{"compound": "VW3O8", "space_group": "Imm2, No. 44", "method": "DFT (LDA)", "density of states within about 0.4 eV of the Fermi level [states/eV per atom]": 0.337}